First-principles data

fluorite-type AuAl2, point defect Ir_Al, 1 out of 16
functional: HISS
density of states within about 0.4 eV of the Fermi level: 0.290 states/eV per atom

ScGe2(001) slab (Cmcm, No. 63), 5.7 Å thick film
functional: DFT-PBEsol
surface energy: 1.44 J/m²

ordered ScTe0.25Se0.75 (Pmmm, No. 47), point defect V_Sc⁰ (site 1 of 3), 32-atom cell, μ_i = μ_i(pure element)
functional: DFT-HSE06
remark: doubtful: it includes the strain energy of another functional's geometry
defect formation energy: -0.30 eV

Zr3PdCu2Al3 (P-62m, No. 189)
functional: r2SCAN+SOC
density of states within about 0.4 eV of the Fermi level: 0.504 states/eV per atom

Ti2Pd2Ag (P4/mbm), (100) surface, 7.4 Å film
functional: optB88-vdW
density of states within about 0.2 eV of the Fermi level: 1.415 states/eV per atom

La2Sn5 (P2/m, No. 10), point defect N_i⁰, simulation box of 28 atoms
functional: DFT-HSE06
density of states within about 0.4 eV of the Fermi level: 0.409 states/eV per atom

MgScAu2Si2 (P-6m2, No. 187)
functional: N12
density of states within about 0.4 eV of the Fermi level: 0.293 states/eV per atom

Zn2NBr(100) slab (Pna2_1, No. 33), 12.4 Å thick film
functional: DFT-HSE06
ionization potential: 6.32 eV

AuCu2 (P63/mmc), Ag substituting for Au, 25% Ag
functional: DFT-PBEsol
density of states within about 0.4 eV of the Fermi level: 0.320 states/eV per atom

BeZnS2 (Pna21), Al substituting for Zn, 1 in 8
functional: r2SCAN+D3(BJ)
theoretical widest gap near the Fermi level: 3.748 eV
theoretical gap between filled and empty levels: 0.000 eV

TaPt2(001) slab (I4/mmm, No. 139), 16.8 Å thick film
functional: PET-MAD-S 1.6 (machine-learned potential)
surface energy: 2.34 J/m²

Ba2Au6ZnGa (R-3m, No. 166), point defect Al_Ga, 1 out of 4
functional: DFT-HSE06
density of states within about 0.4 eV of the Fermi level: 0.371 states/eV per atom

Ag2ZnSnS4 (I-42m), Y substituting for Ag, 1 in 8
functional: DFT-HSE06
theoretical widest gap near the Fermi level: 0.912 eV
theoretical gap between filled and empty levels: 0.000 eV

Ti2Rh (Cmcm, No. 63)
functional: DFT-PBEsol
density of states within about 0.2 eV of the Fermi level: 0.908 states/eV per atom

Mo12IrNiAl2 (Pmm2, No. 25), point defect N_i⁰, 32-atom cell, μ_i = μ_i(pure element)
functional: BEEF-vdW
remark: doubtful: it includes the strain energy of another functional's geometry
defect formation energy: 1.28 eV

ordered Ge0.125Si0.875 (R-3m, No. 166), (0001) biaxial strain ε = +0.8% (a {111} plane of the underlying cubic structure)
functional: DFT-PBEsol
lattice constant a: 4.953 Å
lattice constant c: 24.80 Å